- ZnK2GeCl6 [R3], -1.5% biaxial strain in the (10-10) plane: PET-OMAD-S (machine-learned potential) strain energy 0.383 meV/atom, ⟨σ_∥⟩ (tension positive) -0.116 GPa
- manganese ditelluride (MnTe2) [P63/mmc]: r2SCAN+rVV10 (remark: not the ground state) net magnetic moment μ 1.1 μ_B/atom
- L12 GaFe3, +4.5% shear strain between [001] and [110]: r²SCAN (remark: without LO-TO splitting) highest optical phonon frequency at Γ 314 1/cm
- Pt2Fe [Immm]: r²SCAN formation energy -0.3 eV/atom
- TiZrBa2N4 [I-4]: optB88-vdW bulk modulus B 90 GPa
- CuCo2MnN [P4/mmm]: PET-OMat-S (machine-learned potential) bulk modulus B 135 GPa
- Mo2PbCaO8 [I-4]: GGA-PBEsol average electron effective mass 2.03 m_0
- GaSc3N4 [I4/mmm], at 7.5 GPa: GGA-PBEsol (remark: without LO-TO splitting) highest optical phonon frequency at Γ 583 1/cm
- Pd5Pb [C2/m]: PET-MAD-S 1.6 (machine-learned potential) formation energy -0.2 eV/atom
- HgAu2GeS2Te2 [C2], on the lattice of Ag2HgGeS2Te2: r²SCAN calculated minimum vertical band gap 1.213 eV
- Zr4GeSi [I422], -3% biaxial strain in the (100) plane: MACE-MPA-0 (machine-learned potential) volume 19 Å^3/atom
- CaBaLi2As2 [P-3m1]: r2SCAN+SOC calculated minimum vertical band gap 1.268 eV